Calculated properties

Bi12SnO20 in I23 | MACE-MPA-0 (machine-learned potential) (remark: without LO-TO splitting) | highest-frequency Γ mode without LO–TO splitting 577 1/cm
CuGaSeS in I212121 | r²SCAN | atomic volume 20.1 A^3/atom
SrSbPO6 in P312 | optPBE-vdW | computed VBM–CBM gap 3.20 eV
SrAgIn in Imm2 | PBEsol | K0 47 GPa